* Cd6S5Se [P3m1, No. 156]: PBEsol elastic constant C13 43.26 GPa, elastic constant C33 93.95 GPa, elastic constant C44 14.62 GPa, Poisson's ratio (Hill average) 0.369, longitudinal speed of sound in a polycrystal 4.078 km/s, transverse speed of sound in a polycrystal 1.860 km/s